Computed values

At the r²SCAN+rVV10 level, K4CrSe2Cl3 (P3m1) shows a formation energy of -1.78 eV atom⁻¹.
At the r2SCAN meta-GGA level, UPt2Ge2 (P4/nmm) shows a maximum local magnetic moment of 2.57 μ_B, a μ_0M_s of 0.00 T, a Fermi-level spin polarization magnitude of 0.0 % and an energy of the lowest non-ferromagnetic order relative to the ferromagnetic state of -147 meV per magnetic atom.
At the DFT (PBEsol) level, Cr3 K1 O8 Si1 (Cm) shows a formation energy of -2.19 eV atom⁻¹.
At the HSE06 hybrid DFT level, the samarium oxide Sm2O3 (Ia-3) shows a theoretical density of 7.11 g/cm3 and a decomposition energy (negative if stable) of -521 meV atom⁻¹. In the lab, it shows a density of 7.255 g/cm³ (cubic).